| crystal | space group | case | functional | bulk elastic modulus [GPa] |
|---|---|---|---|---|
| PbPdHf | F-43m, #216 | - | DFT-LDA | 137 |
| Cd2PbSe2Te | P3m1, #156 | - | DFT (PBEsol) | 60 |
| HfTaNb | P3m1 | - | r2SCAN meta-GGA | 153 |
| Sb2S2Se | R-3m, #166 | - | HSE06+D3 | 28 |
| AlZn2Ti5 | I4/mmm, #139 | - | DFT (PBEsol) | 120 |
| NiCo2Fe5 | I4/mmm, #139 | - | PET-OMat-S (machine-learned potential) | 169 |
| LiPt5 | P4/mmm, #123 | - | DFT (PBEsol) | 141 |
| CdPb4S4Se | R3m, #160 | - | MACE-MPA-0 (machine-learned potential) | 48 |
| Pb3Sn3Se5Te | P3m1, #156 | - | MACE-MPA-0 (machine-learned potential) | 42 |
| Sr2CaNBi | P4/mmm, #123 | - | SevenNet-0+D3(BJ) (machine-learned potential) | 45 |
| GaNb2 | I4/mmm, #139 | on the lattice of Nb2Sn | PET-MAD-S 1.6 (machine-learned potential) | 96 |
| MgCs2H4 | I4/mmm, #139 | - | HSE06 hybrid DFT | 15 |